DFT results

At the r2SCAN meta-GGA level, Hf15NbNi16Sn16 in I-43m shows a formation energy of -0.7 eV/atom.

At the r2SCAN+rVV10 level, the (0001) facet of Tl2SrXeS2 in R-3m, no. 166 shows a semilocal ionisation energy of 4.63 eV and a semilocal electron affinity of 2.25 eV.